Calculated properties

reaction EtCpH* → (EtCp)* + H* on Ni-terminated δ-Ni2Si(100) (axes b < a < c), EtCpH: 1-ethylcyclopentadiene | rev-vdW-DF2 (remark: not checked against measurements) | reaction energy (each species adsorbed separately): 0.24 eV
the reaction SiCl2CH2CHCH2* → CH2CHCH2* + SiCl2* on Si-terminated PtSi(011) (axes b < a < c) | r2SCAN+rVV10//rev-vdW-DF2 (remark: not checked against measurements) | reaction energy (each species adsorbed separately): 0.31 eV
the reaction AlH2(N(CH3)3)* → AlH2* + N(CH3)3* on Ir(111) | optB88-vdW//rev-vdW-DF2 (remark: this method puts whole depositions too far uphill; a bond is so stretched that an adsorbate may be little more than its pieces) | reaction energy (each species adsorbed separately): 0.29 eV
amorphous Si3N4 with 4.3×10¹⁴ cm⁻² NH2 and 4.3×10¹⁴ cm⁻² NH, reaction N-H* + TaCl5 → N-TaCl4* + HCl, simulation cell cross-section 1.16 nm² | rev-vdW-DF2//r2SCAN+rVV10 (remark: not checked against measurements; its edge-sharing tetrahedra may be unusually reactive; one patch of a glass that a learned potential made; the slab has a lower form) | reaction energy (from the separated reactants to the separated products): -0.61 eV
elementary step Mo(N(CH3)2)(ads) → Mo(ads) + N(CH3)2(ads) on the Mo(111) surface | optB88-vdW//rev-vdW-DF2 (remark: this method puts whole depositions too far uphill) | reaction energy (each species adsorbed separately): 0.23 eV
amorphous SiO2 surface with an OH density of 4.1 nm⁻², reaction O-H* + Hf(MeCp)2Me(OMe) → O-Hf(MeCp)2Me* + MeOH (Hf(MeCp)2Me(OMe) = methoxo(methyl)bis(methylcyclopentadienyl)hafnium) at a full inhibitor layer of acetic acid (bound by AcOH + OH* → C2H3O2* + H2O; 3.4 per nm²), simulation cell cross-section 1.45 nm² | HSE06-D3(BJ)//r2SCAN+rVV10 (remark: not checked against measurements; a spectator ligand has slipped on or left its metal; one patch of a glass that a learned potential made; the slab has a lower form) | reaction energy (from the separated reactants to the adsorbed products): 1.28 eV | reaction energy (from the separated reactants to the separated products): 1.30 eV
elementary step CH2* + O* → CH* + OH* on Ru(0001) | optB88-vdW//rev-vdW-DF2 (remark: not checked against measurements) | reaction energy (each species adsorbed separately): 0.12 eV
Al(N(CH3)2)2(Cp)* → Al(N(CH3)2)2* + (Cp)* on the Al/Rh-terminated RhAl(110) surface | RPBE//rev-vdW-DF2 (remark: this method puts whole depositions too far uphill) | reaction energy (each species adsorbed separately): -1.03 eV
the reaction Al(N(CH3)2)(acac)* → Al(N(CH3)2)* + acac* on Al-terminated RuAl(100), acac: acetylacetonate | rev-vdW-DF2 (remark: this method puts whole depositions too far uphill) | reaction energy (each species adsorbed separately): 1.49 eV
loss of one H atom from adsorbed CH3NH2 to the W(110) surface, leaving CH2NH2* and H* | optB88-vdW//rev-vdW-DF2 (remark: not checked against measurements) | reaction energy (each species adsorbed separately): -0.49 eV
scission of surface-bound Rh(CH3)Cl2 into surface-bound RhCl2 and CH3 on Rh(111) | rev-vdW-DF2 (remark: this method puts whole depositions too far uphill) | reaction energy (each species adsorbed separately): -0.20 eV
amorphous HfO2 surface with an OH density of 6.7 nm⁻², reaction O-H* + Ru(EtCp)2 → O-Ru(EtCp)* + EtCpH (Ru(EtCp)2 = bis(ethylcyclopentadienyl)ruthenium) at a full inhibitor layer of 3-hexyne (bound by hexyne + H* → C6H11*; 2.5 per nm²), less one molecule per cell,, simulation cell cross-section 1.19 nm² | HSE06-D3(BJ)//r2SCAN+rVV10 (remark: not checked against measurements; one patch of a glass that a learned potential made) | reaction energy (from the separated reactants to the adsorbed products): 1.55 eV | reaction energy (from the separated reactants to the separated products): 1.95 eV
SiH2I(ads) → SiH2(ads) + I(ads) on Si-terminated NiSi2(111) | RPBE//rev-vdW-DF2 (remark: not checked against measurements) | reaction energy (each species adsorbed separately): -0.06 eV
*HCO → *CO + *H on C54-TiSi2(111) (Si-terminated) | RPBE//rev-vdW-DF2 (remark: not checked against measurements) | reaction energy (each species adsorbed separately): -0.34 eV
dissociation of adsorbed H2O into adsorbed OH and H on O-covered, Si-terminated tetragonal MoSi2(112) (7.3 O nm⁻²), cell cross-section 1.24 nm^2 | r2SCAN+rVV10//rev-vdW-DF2 (remark: not checked against measurements; the surface itself rearranges; the layer rearranges into a lower form than its reference; the layer has a lower arrangement that the search missed; may include a further rebuilding of the surface) | reaction energy (each species adsorbed separately): -1.64 eV
reaction Cu(hfac)* → Cu* + hfac* on Cu(111), hfac: hexafluoroacetylacetonate | r2SCAN+rVV10//rev-vdW-DF2 (remark: this method puts whole depositions too far uphill) | reaction energy (each species adsorbed separately): 0.56 eV